## CsY3ThNi3C9 in Pmn21
DFT-r2SCAN results
remark: the crystal is unstable
energy given off on taking up solid Mg: 0.02 eV per Mg atom